Simulation summary

- C2H5SH(ads) on clean Cu(111), coverage 1.14 per nm², intact: rev-vdW-DF2 shortest adsorbate–surface S–Cu distance 2.36 Å